First-principles data

GaAlP2 [R3m] / r2SCAN meta-GGA / volume: 20.7 Å³/atom